First-principles data

HISS gives an N DB (backed by 2 Si) near the Si(110)/nitrided SiO2 interface (0.3 Å into the amorphous SiO2 from interface 2, total charge +1, reaction: among the atoms of N-H + H on an anion, a step that breaks Si-Si, Si-H, Si-H and N-H and forms Si-N, Si-Si and H-H) (remark: one path at one site in one model; a more direct path may be much lower; a lower spin state wasn't relaxed; not checked against measurements) an Ea (forward) of 2.20 eV and an Ea,rev of 1.76 eV.
HISS predicts that a regular Si-O bond near the interface of Si4O5N2 on Si(001) (0.7 Å into the Si from interface 1, total charge 0, reaction: Si-O + HF → Si-F + H-O) (remark: one path at one site in one model; not checked against measurements) has an Ea (forward) of 0.43 eV, an Ea,rev of 1.67 eV and an energy of the final state relative to the initial state of -1.24 eV.
HISS gives near-interface oxygen vacancy in a-Al2O3/a-InGa3Zn2O8 (5.1 Å into the amorphous Al2O3 from interface 2, total charge 0, reaction: the O vacancy + H2 → 2 H on its cations) (remark: one path at one site in one model; the reactants have a lower arrangement; not checked against measurements) an Ea (forward) of 0.88 eV and an energy of the final state relative to the initial state of -1.19 eV.
LC-ωPBE gives a C dangling bond (backed by three Si, a C adatom on the hollow site) near the interface of SiO2 on the polar faces of 4H-SiC (model 4) (0.5 Å into the amorphous SiO2 from interface 1, the Si face, (0001), of 4H-SiC against SiO2, total charge 0, reaction: C• + H2 → C-H + H) (remark: one path at one site in one model; the released atom ends up bonded, not free; the same calculation in HSE06 missed its lab check) an Ea (forward) of 0.52 eV, an Ea,rev of 3.12 eV and an energy of the final state relative to the initial state of -2.60 eV.
hybrid DFT (HSE06) predicts that a threefold-coordinated Si atom with one dangling bond and three Si neighbours, near the interface between Al2O3 and Si(001) (0.9 Å into the Si from interface 1, the upper (001) face of Si against Al2O3, total charge 0, reaction: Si• + NH3 → Si-NH2 + H) (remark: one path at one site in one model; the bonds that change differ from those named; the released atom ends up bonded, not free; not checked against measurements) has an Ea (forward) of 1.91 eV.
HISS predicts that a threefold-coordinated Ge atom with one dangling bond and three Ge neighbours, near the interface between GeO2 and Ge(001) (0.9 Å into the Ge from interface 1, total charge +1, reaction: Ge-H + H on an anion → bare Ge + H2) (remark: one path at one site in one model; a doubtful saddle; no saddle lies above both ends; not checked against measurements) has an Ea (forward) of 1.45 eV and an Ea,rev of 0.00 eV.
hybrid DFT (HSE06) gives an O vacancy near the interface of amorphous Al2O3 on amorphous InGaZn4O7 (2.6 Å into the amorphous InGaZn4O7 from interface 2, total charge 0, reaction: the O vacancy + H2 → 2 H on its cations) (remark: one path at one site in one model; the start differs between HSE06 and r2SCAN; not checked against measurements) an Ea (forward) of 1.12 eV and an energy of the final state relative to the initial state of -0.20 eV.
r2SCAN+rVV10 predicts that a regular Hf-O bond near the interface of amorphous HfO2 on monolayer WS2 (2.2 Å into the amorphous HfO2 from interface 1, total charge 0, reaction: Hf-O + H2 → Hf-H + H-O) (remark: one path at one site in one model; not checked against measurements) has an Ea (forward) of 0.60 eV, an Ea,rev of 0.15 eV and an energy of the final state relative to the initial state of 0.45 eV.
DFT (r2SCAN) gives an undercoordinated Si atom (two bonds to O, one to Si, one dangling) near the boundary between SiO2 and the (110) surface of Si0.75Ge0.25 strained to a Si substrate (1.4 Å into the amorphous SiO2 from interface 1, total charge 0, reaction: Si• + HCl → Si-Cl + H) (remark: one path at one site in one model; not checked against measurements) an Ea (forward) of 0.57 eV, an Ea,rev of 0.61 eV and an energy of the final state relative to the initial state of -0.04 eV.
hybrid DFT (HSE06) gives near-interface oxygen vacancy in a-HfO2/a-In2O3 (1.0 Å into the amorphous HfO2 from interface 1, total charge +2, reaction: among the atoms of H in the O vacancy + H on a nearby anion, a step that breaks In-H, Hf-H and O-H and forms In-H, Hf-H and O-H) (remark: one path at one site in one model; a more direct path may be much lower; not checked against measurements) an Ea (forward) of 1.68 eV and an Ea,rev of 1.67 eV.
hybrid DFT (HSE06) gives an As dangling bond (backed by one As, one Ga and one In) near the interface of Al2O3 on As-terminated In0.5Ga0.5As(001) (1.3 Å into the In0.5Ga0.5As from interface 1, the upper As-terminated (001) face of In0.5Ga0.5As against Al2O3, total charge 0, reaction: As-H + H2O → As-OH + H2) (remark: one path at one site in one model; an end point may not be fully relaxed; more than one step, with one saddle converged; not checked against measurements) an Ea (forward) of 1.72 eV and an Ea,rev of 1.16 eV.
LC-ωPBE gives a Ga DB backed by three N atoms near the interface of SiO2 with the polar faces of GaN (0.7 Å into the GaN from interface 1, the Ga face, (0001), of GaN against SiO2, total charge 0, reaction: Ga• + NH3 → Ga-NH2 + H) (remark: one path at one site in one model; the dangling bond's spin starts on another atom; the released atom ends up bonded, not free; not checked against measurements) an Ea (forward) of 1.39 eV, an Ea,rev of 0.06 eV and an energy of the final state relative to the initial state of 1.33 eV.
DFT (r2SCAN) predicts that non-defect O atom near the interface of a-In3GaZn2O8 with an a-HfO2 overlayer (1.2 Å into the amorphous HfO2 from interface 2, total charge +1, reaction: O-H → H on another O, sought towards the channel's middle) (remark: one path at one site in one model; not checked against measurements) has an Ea (forward) of 0.27 eV, an Ea,rev of 0.06 eV and an energy of the final state relative to the initial state of 0.21 eV.
hybrid DFT (HSE06) predicts that an N vacancy near the interface of Si3N4 on polar GaN surfaces (5.1 Å into the amorphous Si3N4 from interface 1, the Ga face, (0001), of GaN against Si3N4, total charge +1, reaction: among the atoms of the N vacancy + H2, a step that breaks Si-N, Si-N and H-H and forms H-Si, N-Si, Si-H, Si-H and Si-N) (remark: one path at one site in one model; a more direct path may be much lower; not checked against measurements) has an Ea (forward) of 0.50 eV.
hybrid DFT (HSE06) gives near-interface regular oxygen atom, a-SiO2 on a-InGaZnO4, model no. 2 (0.5 Å into the amorphous InGaZnO4 from interface 1, total charge +1, reaction: O-H → H on another O, sought towards the channel's middle) (remark: one path at one site in one model; an end point may not be fully relaxed; may include a change elsewhere in the stack; the path dips below its start; not checked against measurements) an Ea (forward) of 0.52 eV and an energy of the final state relative to the initial state of 0.06 eV.
HISS predicts that an O vacancy near the interface of amorphous Al2O3 on bixbyite In2O3(001) (0.1 Å into the amorphous Al2O3 from interface 1, total charge +2, reaction: H in the O vacancy + H on a nearby anion → the vacancy + H2) (remark: one path at one site in one model; an end point may not be fully relaxed; may include a change elsewhere in the stack; more than one step, with one saddle converged; the reactants have a lower arrangement; not checked against measurements) has an Ea (forward) of 0.18 eV.
DFT (r2SCAN) predicts that near-interface oxygen vacancy in a-Al2O3/a-In3GaZn2O8 (0.4 Å into the amorphous Al2O3 from interface 1, total charge +1, reaction: H in the O vacancy → the vacancy + H on a nearby anion) (remark: one path at one site in one model; not checked against measurements) has an Ea (forward) of 2.08 eV, an Ea,rev of 0.90 eV and an energy of the final state relative to the initial state of 1.18 eV.
hybrid DFT (HSE06) gives near-interface oxygen vacancy in a-ZrO2/a-Al2O3 (0.1 Å into the amorphous Al2O3 from interface 1, total charge +2, reaction: H in the O vacancy + H on a nearby anion → the vacancy + H2) (remark: one path at one site in one model; not checked against measurements) an Ea (forward) of 1.24 eV, an Ea,rev of 0.34 eV and an energy of the final state relative to the initial state of 0.90 eV.
hybrid DFT (HSE06) predicts that near-interface oxygen vacancy in a-HfO2/a-Al2O3 (0.1 Å into the amorphous Al2O3 from interface 1, total charge +1, reaction: H in the O vacancy → the vacancy + H on a nearby anion) (remark: one path at one site in one model; not checked against measurements) has an Ea (forward) of 2.36 eV, an Ea,rev of 0.24 eV and an energy of the final state relative to the initial state of 2.12 eV.
hybrid DFT (HSE06) gives a Ge dangling bond (back-bonds to two Ge and one Si) near the interface of SiO2 on strain-relaxed Si0.25Ge0.75(001) (0.5 Å into the Si0.25Ge0.75 from interface 2, total charge 0, reaction: Ge• + H2 → Ge-H + H) (remark: one path at one site in one model; the released atom ends up bonded, not free; more than one step, with one saddle converged; this method missed its lab check) an Ea (forward) of 1.44 eV.
DFT (r2SCAN) predicts that model 2 of the a-HfO2/a-SiO2 interface with a nearby oxygen vacancy (1.2 Å into the amorphous SiO2 from interface 1, total charge 0, reaction: Si-Si + a free H atom → Si• + H-Si, or a bridge of H) (remark: one path at one site in one model; not checked against measurements) has an Ea (forward) of 0.05 eV, an Ea,rev of 0.72 eV and an energy of the final state relative to the initial state of -0.67 eV.
HISS gives an O vacancy near the a-Al2O3/ZnO(11-20) interface (0.5 Å into the ZnO from interface 1, total charge +1, reaction: H in the O vacancy → the vacancy + H on a nearby anion) (remark: one path at one site in one model; not checked against measurements) an Ea (forward) of 2.02 eV, an Ea,rev of 0.81 eV and an energy of the final state relative to the initial state of 1.20 eV.
HISS predicts that near-interface regular Zn–O bond, a-HfO2 on a-InGaZn4O7 (1.9 Å into the amorphous InGaZn4O7 from interface 2, total charge 0, reaction: Zn-O + H2 → Zn-H + H-O) (remark: one path at one site in one model; may include a change elsewhere in the stack; not checked against measurements) has an Ea (forward) of 0.75 eV, an Ea,rev of 0.20 eV and an energy of the final state relative to the initial state of 0.55 eV.
DFT (r2SCAN) predicts that missing N atom near the interface of a Si3N4 film on Si(001) (0.3 Å into the amorphous Si3N4 from interface 1, total charge +1, reaction: among the atoms of the N vacancy + H2, a step that breaks H-H and forms Si-H, Si-N and Si-H) (remark: one path at one site in one model; a more direct path may be much lower; not checked against measurements) has an Ea (forward) of 0.09 eV and an Ea,rev of 2.30 eV.